Formula & Case & Functional & Remark & Result \\
\hline
gaseous [V(OiPr)4]2 & - & r2SCAN-D4//PBE0-D3(BJ) & a ground state's spin is unsure & E$_{BS}$(M$_{S}$ = 0) − E(S = 1) 0.6 kJ/mol \\
gaseous Ni(EtCp)2 & - & PBE0-D3(BJ) & - & E$_{BS}$(M$_{S}$ = 0) − E(S = 1) 38.6 kJ/mol \\
gaseous IrCl & - & ωB97M-V//PBE0-D3(BJ) & spin-orbit coupling is treated only roughly & E$_{BS}$(M$_{S}$ = 0) − E(S = 1) 34.3 kJ/mol \\
gaseous MoHF3 & - & ωB97M-V//PBE0-D3(BJ) & - & E$_{BS}$(M$_{S}$ = 0) − E(S = 1) 38.1 kJ/mol \\
gaseous Ni(nacnac)2 & nacnac: N,N'-dimethyl-2,4-pentanediiminato & ωB97M-V//PBE0-D3(BJ) & - & E$_{BS}$(M$_{S}$ = 0) − E(S = 1) 35.9 kJ/mol \\
gaseous MoI4 & - & PBE0-D3(BJ) & - & E$_{BS}$(M$_{S}$ = 0) − E(S = 1) 32.7 kJ/mol \\
gaseous MoOBr2 & - & PBE0-D3(BJ) & - & energy of the broken-symmetry singlet relative to the triplet 27.1 kJ/mol \\
gaseous IrHBr2 & - & PBE0-D3(BJ) & - & E$_{BS}$(M$_{S}$ = 0) − E(S = 1) 20.5 kJ/mol \\
gaseous Fe(PF3)4 & - & ωB97M(2)//PBE0-D3(BJ) & - & E$_{BS}$(M$_{S}$ = 0) − E(S = 1) 18.9 kJ/mol \\
gaseous NiCl2(PH3) & - & ωB97M(2)//PBE0-D3(BJ) & a ground state's spin is unsure & E$_{BS}$(M$_{S}$ = 0) − E(S = 1) -11.2 kJ/mol \\
gaseous MoF4 & - & r2SCAN-D4//PBE0-D3(BJ) & - & E$_{BS}$(M$_{S}$ = 0) − E(S = 1) 45.6 kJ/mol \\
gaseous [WI5]2 & - & ωB97M-V//PBE0-D3(BJ) & a ground state's spin is unsure & E$_{BS}$(M$_{S}$ = 0) − E(S = 1) 0.4 kJ/mol \\
gaseous Fe(PF3)3 & - & ωB97M-V//PBE0-D3(BJ) & - & E$_{BS}$(M$_{S}$ = 0) − E(S = 1) 64.8 kJ/mol \\
gaseous Fe(CO)3 & - & ωB97M(2)//PBE0-D3(BJ) & - & E$_{BS}$(M$_{S}$ = 0) − E(S = 1) 28.7 kJ/mol \\
gaseous NiCl2(NMe3) & - & PBE0-D3(BJ) & - & E$_{BS}$(M$_{S}$ = 0) − E(S = 1) 43.5 kJ/mol \\
gaseous Ru(dmae)2 & dmae: 2-dimethylaminoethoxo & ωB97M(2)//PBE0-D3(BJ) & a ground state's spin is unsure & E$_{BS}$(M$_{S}$ = 0) − E(S = 1) -0.8 kJ/mol \\